With r2SCAN+rVV10 with HSE06 band edges, we obtain for the hexagonal GaN(10-10)/orthorhombic RuAs2(001) heterojunction, lattice match 2 a valence band offset ΔEv (positive if lower in the substrate) of -1.64 eV and a conduction band offset ΔEc (positive if lower in the substrate) of 0.560 eV.
Calculations on P4/nmm LaSF(001) on F-43m ZnSe(110), fit 2 with r2SCAN+rVV10 with HSE06 band edges yield a valence band offset ΔEv (positive if lower in the substrate) of -1.15 eV and a conduction band offset ΔEc (positive if lower in the substrate) of -1.14 eV.